According to LAK on r2SCAN geometries, an In atom (bonded to 5 O; 2.24 Å from the defect) at an O vacancy (charge +2; the missing O was bonded to 1 In and 2 Zn; nearest metals In at 2.2 Å, Zn at 2.4 Å, Zn at 2.5 Å, Ga at 2.7 Å and Ga at 2.8 Å) in amorphous InGaZnO₄ (remark: such values missed their lab check, which had only other elements; a learned potential made the glass; the sign means little, as η is near 1) has a ¹¹⁵In C_Q of 205 MHz.